## Fe7InN2 (Fm-3m)
DFT-PBEsol results
density of states within about 0.4 eV of the Fermi level: 1.170 states/eV per atom
spin polarisation near the Fermi level: -23.15 %
largest spin moment on one atom: 3.015 μB

## Pu1 Te2 (P4/nmm, #129), neutral vacant tellurium site (8-fold site), 24-atom supercell, Te-rich conditions
PET-OMat-S (machine-learned potential) results
formation energy: 0.38 eV

## antifluorite Mg2Ge, (110) face, 13.5 Å slab
DFT-HSE06 results
calculated smallest direct gap: 0.865 eV
expt.: bulk Mg2Ge (Fm-3m): smallest direct gap 1.64 eV

## Ba2In2O5 (C2/m), (001) surface, 11.9 Å film
r²SCAN+D3(BJ)-ATM results
surface energy: 1.17 J/m2

## Ga7 In1 Se7 Te1 (P1, #1), neutral vacant gallium site (site 3 of 7), relative to the pure elements, supercell of 32 atoms
GAM results
remark: doubtful: it includes the strain energy of another functional's geometry
formation energy: 1.89 eV

## Ni3 O8 Pt1 (P-3m1, #164)
HSE12 results
remark: doubtful: it includes the strain energy of another functional's geometry
energy of mixing from NiO2 and PtO2 in the P-3m1 structure: 30.00 meV/atom

## Au2SnSb (R3m), (11-20) surface, 8.3 Å film
DFT-r2SCAN results
calculated band gap: 0.00 eV

## Mo2 O6 V1 (P42/mnm, #136), neutral vacant molybdenum site, cell size N_atoms = 36
r²SCAN+rVV10 results
density of states within about 0.4 eV of the Fermi level: 0.296 states/eV per atom
spin polarisation near the Fermi level: 28.16 %
net spin moment of the cell: 4.862 μB
largest spin moment on one atom: 1.294 μB

## UCuBi2 (P4/nmm), (100) surface, 4.5 Å film
DFT-PBEsol results
remark: not the ground state
work function: 3.96 eV

## In2 Rh1 Y6 (P-62m, #189)
DFT-r2SCAN results
lattice constant a: 8.644 Å
lattice constant c: 3.892 Å

## C2 V3 (Cmcm, #63), (010) face, 13.9 Å slab
DFT-PBEsol results
calculated band gap: 0.00 eV

## Br1 Dy1 S1 (Pmmn, #59), 2D sheet, 1-layer-thick film
r²SCAN+D3(BJ) results
electron affinity: 5.99 eV

## KNaLi2S2 (P4mm), Sr substituting for K, 1 in 4
MACE-MPA-0+D3(BJ) (machine-learned potential) results
substitution energy: -0.78 eV

## Bi5 O12 Sc2 Y1 (P1, #1)
DFT-r2SCAN results
hole mass (harmonic mean over directions): 1.467 m_e
median energy of the optical transitions: 6.486 eV
energy of mixing from Y3ScO6 and Bi3ScO6 in the R-3 structure: 9.298 meV/atom

## Cd5 Se3 Te2 (R3m, #160), (010) face, 8.8 Å slab
DFT-HSE06 results
electron affinity: 3.91 eV

## CuAsO4 (I41md), (100) surface, 9.5 Å film
PBEsol+DMFT results
largest lasting moment of a d shell in the paramagnet: 0.474 μB
largest instantaneous moment of a d shell: 1.040 μB
mass enhancement of the quasiparticles: 1.991

## Al3 Cu1 La2 Zn4 (P-4m2, #115)
PET-OMat-S (machine-learned potential) results
bulk modulus: 71 GPa

## Be2La2O5 (C2/c), S substituting for O (site 3 of 4), 1 in 20
GW (G0W0 from r²SCAN) results
calculated widest gap near the Fermi level: 6.164 eV
calculated gap between filled and empty levels: 6.164 eV

## D019 Ti3Al, (10-10) face, 4.9 Å slab
DFT-PBEsol results
surface energy: 2.21 J/m2

## Ba2TeH2 (I4/mmm)
DFT-HSE06 results
calculated band gap: 2.40 eV

## CdSnO2 (Pmm2), neutral Cd-on-Sn antisite (site 1 of 2), 24-atom cell, from the pure elements
r²SCAN+D3(BJ) results
remark: doubtful: a label or description may not fit the structure that was computed
formation energy: 1.33 eV

## Rh2In9 (P21/c), Pt substituting for Rh, 1 in 8
DFT-HSE06 results
substitution energy: 0.20 eV

## Al3 Ga3 Sr4 (Amm2, #38)
BLYP results
density of states within about 0.4 eV of the Fermi level: 0.617 states/eV per atom

## Nb3 S4 (P63/m, #176), niobium-site molybdenum, substituted fraction x = 1/12
TM results
remark: doubtful: it includes the strain energy of another functional's geometry
substitution energy: 0.92 eV